Simulation summary

r2SCAN+rVV10 with HSE06 band edges gives the point defect F_Te in K2Te3 (potassium tritelluride) (Pnma) (crystallographic site 4c, frac. coords. [0.24, 0.25, 0.79]) a number of unpaired electrons in the +1 charge state of 0.00, a number of unpaired electrons in the 0 charge state of 1 and a number of unpaired electrons in the -1 charge state of 0.00. DFT-r2SCAN predicts that a Ti2NdLiO6(010) slab (Pmc21) (terminated by 2 O, with O and Li beneath) (remark: 4f levels left out) has an energy of filled surface states above the top of the valence band of 0.23 eV and a direction-averaged surface stress (tensile positive) of 1.1 N/m. DFT-r2SCAN gives a small hole polaron in Ti2BaF10 (C2/c) a trapping energy E_trap of 1.91 eV, a level position above the VBM of 4.35 eV and a lattice deformation energy of 2.44 eV. DFT-r2SCAN predicts that an InCu4Mg(100) slab (F-43m) (terminated by a half layer of Mg, with 2 Cu beneath) has a surface formation energy of 1.31 J m⁻². r2SCAN with HSE06 band edges predicts that the point defect Y_Ca in γ-TCP (Wyckoff position 3a at (0, 0, 0), chemical potentials most favourable to the defect) (remark: further charges may be stable) has a formation energy (E_F = E_g/2) of 0.06 eV. DFT-r2SCAN predicts that an Al2Ag2SeS3(110) slab (C2) (S-terminated, with Al beneath, from the bulk band edges) has a conduction band minimum below the vacuum level of 4.04 eV. r2SCAN+U predicts that a SnCoTeO6(2-1-14) slab (P-31c) (terminated by a half layer of O, with a half layer of O and O beneath, from the bulk band edges) has an IP of 7.89 eV. r2SCAN+rVV10 gives the point defect V_C[0] in C8H12O4 (P-1) (Wyckoff position 2i (0.09, 0.23, 0.46), C-rich limit) a formation energy of the unrelaxed defect of 6.99 eV and a change in net magnetic moment of 0.0 Bohr magnetons.